DFT results

Crystal & System & Theory & Result \\
\hline
entrance-channel complex of the gas-phase PtF6 + BCl3 → PtClF5 + BCl2F exchange reaction & total spin 1 & ωB97X-D3(BJ) & scissile Pt–F bond distance 2.13 angstrom; MBO of the Pt–F bond that breaks in the reaction 0.23; scissile B–Cl bond distance 1.87 angstrom; MBO of the B–Cl bond that breaks in the reaction 0.94; Pt–Cl distance (bond formed in the reaction) 3.74 angstrom; platinum-chlorine bond order from Mayer analysis for the bond that the reaction forms 0.00 \\
post-reaction complex of the gas-phase protolysis PtF6 + CH3OH → Pt(CH3O)F5 + HF & total spin 1 & ωB97X-D3(BJ) & scissile Pt–F bond distance 3.55 angstrom; MBO of the Pt–F bond that breaks in the reaction 0.04; scissile H–O bond distance 2.82 angstrom; MBO of the H–O bond that breaks in the reaction 0.00; Pt–O distance (bond formed in the reaction) 2.00 angstrom; platinum-oxygen bond order from Mayer analysis for the bond that the reaction forms 0.60 \\